DFT results

1. InSe3Si [C2/m, No. 12], Se monovacancy, Wyckoff 4i, x = 0.31, y = 0, z = 0.39, growth conditions giving the defect its lowest formation energy: r2SCAN+rVV10 with HSE06 band edges (remark: further charges may be stable; From another starting structure this defect rearranged the whole cell, so a lower form exists, its energies are upper limits, and its levels may be wrong) defect formation energy E^f for a mid-gap Fermi level 1.31 eV
2. AgCuF3 [P-1, No. 2], neutral Cu monovacancy, in the copper-rich limit, 1e position at fractional coordinates 0.5, 0.5, 0: DFT-r2SCAN defect formation energy 2.57 eV